Calculated properties

Task: estimate the HSE06 result for SrPdIn in P-6m2, hexagonal (remark: doubtful: it includes the strain energy of another functional's geometry).
Answer: formation energy -0.65 eV/atom

Q: What does HSE06 give for Mg3Y6CuNi2 in Cmmm, orthorhombic?
A: The formation energy is -0.23 eV/atom.

Task: estimate the r2SCAN+D3(BJ)-ATM+SOC result for WZrSi2 in Imm2, orthorhombic.
Answer: formation energy -0.19 eV/atom

Q: What does vdW-DF-cx give for ordered TiSi0.5Ge0.5 in Pmmm, orthorhombic (remark: doubtful: it includes the strain energy of another functional's geometry)?
A: The formation energy is -0.55 eV/atom.